First-principles data

Calculations on Bi16FeGe16Te47 in P1 with r2SCAN+rVV10 yield a theoretical density of 6.52 g/cm^3, an E_hull (compound itself excluded from the hull) of 38 meV/atom and a cohesive energy of 3.00 eV atom⁻¹. Calculations on Sc2CuSb4 in P-4m2, tetragonal with r2SCAN+rVV10 yield a theoretical density of 6.66 g/cm^3, an E_hull (compound itself excluded from the hull) of 59 meV/atom, a cohesive energy of 3.98 eV atom⁻¹ and an electronic DOS g(EF) of 0.37 per eV per atom. With r²SCAN, we obtain for ScPuO4 in P2/c a theoretical density of 8.48 g/cm^3, an E_hull (compound itself excluded from the hull) of 20 meV/atom and a cohesive energy of 6.48 eV atom⁻¹. Calculations on C16 copper dialuminide with PBEsol yield a theoretical density of 4.50 g/cm^3, an E_hull (compound itself excluded from the hull) of 9 meV/atom and an electronic DOS g(EF) of 0.35 per eV per atom. When it is measured, the density is 4.357 g/cm³ (C16). With r²SCAN, we obtain for ScHf4N4 in I4/m, tetragonal a theoretical density of 11.66 g/cm^3, an E_hull (compound itself excluded from the hull) of 77 meV/atom, a cohesive energy of 7.16 eV atom⁻¹ and an electronic DOS g(EF) of 0.32 per eV per atom. Calculations on BaZn(SeO3)2 in P2_1/c, monoclinic with r2SCAN+rVV10 yield a theoretical density of 4.78 g/cm^3, an E_hull (compound itself excluded from the hull) of 5 meV/atom and a cohesive energy of 4.31 eV atom⁻¹. With r²SCAN, we obtain for Hf2TiN3 in P63/mmc a theoretical density of 11.17 g/cm^3, an E_hull (compound itself excluded from the hull) of 133 meV/atom, a cohesive energy of 7.09 eV atom⁻¹ and an electronic DOS g(EF) of 0.33 per eV per atom. Calculations on Zr8Nb7MoC16 in P-1 with r²SCAN yield a theoretical density of 7.21 g/cm^3, an E_hull (compound itself excluded from the hull) of 16 meV/atom, a cohesive energy of 7.61 eV atom⁻¹ and an electronic DOS g(EF) of 0.34 per eV per atom.